Ba-Ca-Ni compound BaCaNi (space group P21/m), uniaxially strained by -1% along [100]
functional: GAM
lowest optical phonon at the zone centre (negative if imaginary): 53.03 cm⁻¹

LaNbSe4 (lanthanum niobium selenide) (space group I41/a)
functional: evGW@r2SCAN
calculated band gap: 2.1 eV

Hg4MgS3Te2 (space group R3m)
functional: N12
calculated band gap: 0.0 eV

MoSi2-type AlAu2, biaxially strained by -1% in the (001) plane
functional: PBEsol+SOC
remark: without LO-TO splitting
highest zone-center phonon frequency: 212 cm⁻¹

Nb-Ir-Pb compound NbIrPb (space group F-43m)
functional: GGA-PBEsol
mean electron effective mass: 0.23 electron masses

Cd-Cu compound Cd3Cu (space group Pmm2), lattice parameters set to Ag3Cu values
functional: GGA-PBEsol
resistivity at 300 K: 3 μΩ cm

Ti2CSn (space group R-3m)
functional: r²SCAN
resistivity at 300 K: 20 μΩ cm

ZrRbKClI3Br2 (space group P1)
functional: DFT-LDA
volume: 34 Å³ per atom